At the DFT (r2SCAN) level, Ni10LaCa (Pmmm, #47) shows a resistivity times mean free path along worst axis of 15.4 ×10⁻¹⁶ Ω m² and a spin polarisation of current of 15 %.

According to DFT (r2SCAN), Co5Ca2C4 (Fmmm, #69) has a unscreened plasma energy of free electrons of 3.12 eV, a least unscreened plasma energy over polarisations of 2.35 eV, a lowest plasmon of 12.03 eV, a sunlight absorbed by an opaque piece of 51 %, a daylight through a 10 nm film of 26 % and a width of hyperbolic range of 0.00 eV.

According to r2SCAN+rVV10, C7H10Al3FNO12P3 (P-1, #2) has an electron mass (at 6° from a) of 45 m_e.

According to DFT (r2SCAN), SnRu5Hf4 (P4/mmm, #123) has a resistivity times mean free path along worst axis of 500 ×10⁻¹⁶ Ω m².

At the DFT (r2SCAN) level, Bi2GaZr3Hf3 (P-62m, #189) shows a bulk modulus of 112 GPa.

At the r2SCAN+U level, RhFeSbO6 (P-31c, #163) shows a plasma frequency of 1.11 eV, a rms Fermi velocity of 1.43 ×10⁵ m/s, a resistivity times mean free path of 60.7 ×10⁻¹⁶ Ω m², a lowest plasma frequency of 0.77 eV, a highest plasma frequency of 1.25 eV and a resistivity times mean free path along best axis of 50.1 ×10⁻¹⁶ Ω m².

According to DFT (r2SCAN), In3Ba (Cmcm, #63) has an interband ε2 (3 eV) of 12 and an interband ε2 (5 eV) of 3.1.

According to DFT (r2SCAN), NiAgAl2 (P4/mmm) has a mean Bader charge (Ni) of -2.15 e, a mean Bader charge (Ag) of -0.88 e and a mean Bader charge (Al) of 1.52 e.